Calculated properties

Q: What does HSE06+D3(BJ) give for a two-dimensional (2D) nanosheet of GaInS$_2$ (two layers, turned 180°, S over S) (remark: doubtful)?
A: The EA is 3.88 eV.

Q: What does PBE give for Nb$_2$Zr$_2$TaHfN$_6$ (P3m1, trigonal) (1 + 1 superlattice)?
A: The average volume per atom is 11.4 Å3/atom.

Task: estimate the HSE06 result for a two-dimensional (2D) nanosheet of InSe (two layers, parallel, Se over a hollow).
Answer: calculated energy gap 1.77 eV

Q: What does PET-OMat-S+D3(BJ) (machine-learned potential) give for Mo2S2TeSe (R3m) (2 + 2 superlattice)?
A: The ΔH$_f$ is -0.71 eV/atom.

Task: estimate the SevenNet-l3i5 (machine-learned potential) result for hexagonal delafossite ScCuO$_2$.
Answer: ΔH$_f$ -2.38 eV/atom

Task: estimate the r2SCAN result for PtSnSSeTe$_2$ (P3m1, trigonal) (1 + 1 superlattice).
Answer: calculated energy gap 0.00 eV

Q: What does r2SCAN+rVV10 give for In$_2$Ca (Fd$\bar{3}$m, cubic) (remark: doubtful: it includes the strain energy of another functional's geometry)?
A: The ΔH$_f$ is -0.47 eV/atom.

Task: estimate the r2SCAN+rVV10 result for a two-dimensional (2D) nanosheet of PtSe$_2$ (two layers, turned 180°, Se over a deeper Se) (remark: doubtful).
Answer: EA 4.58 eV

Task: estimate the PET-OMat-S (machine-learned potential) result for SnFeTi (F$\bar{4}$3m, cubic).
Answer: ΔH$_f$ -0.10 eV/atom

Task: estimate the PBEsol result for ordered W0.5Mo0.5PSb0.5As0.5 (#8) (superlattice with a 1 + 1 repeat).
Answer: ΔH$_f$ -0.19 eV/atom

Q: What does PBE+D3(BJ) give for a sheet of InGaSTe (two layers, turned 180°, S over a hollow)?
A: The cell length a is 3.992 Å, the mean nearest-neighbour distance is 2.601 Å, the out-of-plane distance between the outermost atoms is 13.16 Å and the centre-to-centre interlayer spacing is 8.090 Å.

Task: estimate the PBEsol result for antiperovskite AlY$_3$C.
Answer: average volume per atom 22.6 Å3/atom